Q: What does HSE06 hybrid DFT give for orthorhombic CoGa2 (010) in Cmcm, no. 63 (12.6 Å thick film) (remark: doubtful: it includes the strain energy of another functional's geometry)?
A: The surface energy γ is 1.40 J/m^2.

Q: What does DFT (PBEsol) give for orthorhombic Ag2Se2SnTe (010) in Cmc21, no. 36 (7.5 Å thick film)?
A: The surface energy γ is 0.14 J/m^2.